Simulation summary

With r2SCAN+U with 0.2 eV on Mn, we obtain for wolframite-type manganese(II) molybdate (space group No. 13) (u: Mn 0.2) an overpotential for the oxygen evolution reaction (OER) of 0.57 V, a ΔG(OH* → O*) of 1.80 eV and a ΔG_OH* of 0.88 eV.